Q: What does r²SCAN+rVV10 give for baddeleyite-type TiO2 with 5 Zr for Ti in 8 formula units (one quasi-random cell, stress-free, space group P1) (remark: not checked against measurements; the baddeleyite-type cell's phonons weren't tested)?
A: The average Zr–ligand bond length is 2.122 angstrom, the ECoN(Zr) is 6.6, the average Ti–ligand bond length is 1.961 angstrom and the ECoN(Ti) is 5.2.

Task: estimate the r²SCAN+rVV10 result for the 180° domain wall on (100) in polar orthorhombic (Pca21) ZrO2 (with the tetragonal pattern kept and the polar layers in register, strained across the polar axis by 0% along a and -3% along b).
Answer: mean bond distance around Zr atoms in the domain interior 2.149 angstrom, mean bond length of Zr at the wall 2.143 angstrom and average bond distance around Zr in the transition state of domain-wall migration 2.151 angstrom

Task: estimate the r²SCAN+rVV10 result for an (010)-oriented 180° domain boundary in polar orthorhombic Hf$_{0.75}$Zr$_{0.25}$O$_{2}$, space group Pca2_1 (with the tetragonal pattern reversed and the polar layers in register, which is locally Pbca, cations ordered with one Zr in each 12-atom cell).
Answer: mean bond distance around Zr atoms in the domain interior 2.159 angstrom, mean bond distance around Hf atoms in the domain interior 2.144 angstrom, mean bond length of Zr at the wall 2.157 angstrom, mean bond length of Hf at the wall 2.142 angstrom, average bond distance around Hf in the transition state of domain-wall migration 2.131 angstrom and average bond distance around Zr in the transition state of domain-wall migration 2.154 angstrom

Q: What does r²SCAN+rVV10 give for a perovskite superlattice with SrTiO$_{3}$ and BaZrO$_{3}$ layered parallel to the (110) plane (2 and 2 cation planes in turn, stress-free, space group P2) (remark: not checked against measurements; its symmetry isn't settled)?
A: The average Zr–ligand bond length is 2.082 angstrom, the shortest bond distance involving zirconium is 2.053 angstrom, the ECoN(Zr) is 6, the Δr$_{max}$(Zr) from the ideal site is 0.11 angstrom and the Δr$_{max}$(O) from the ideal site is 0.30 angstrom.